Simulation summary

Q: What does r2SCAN ΔSCF on r2SCAN+rVV10 geometries give for a surface Ir atom (bonded to 9 Ir, and to Ru of the adsorbate; level with the adsorbate-free surface's top heavy atom; one of 3 alike) beside intact adsorbed RuCp2 on clean Ir(111) surface (areal coverage of 0.98 per square nanometer) (remark: its lab check passed, but had no case like this; partly dissociated, with a bond stretched by over 18%; at best metastable, as a reacted form is lower)?
A: The core-level Ir 4f7/2 binding energy (from the Fermi level, calibrated to one measured line) is 60.47 eV, the core-level Ir 4f7/2 binding-energy shift (relative to the substrate's own line) is -0.34 eV, the initial-state part of the Ir 4f7/2 shift (relative to the substrate's own line) is -0.33 eV and the final-state (screening) part of the Ir 4f7/2 shift (relative to the substrate's own line) is -0.01 eV.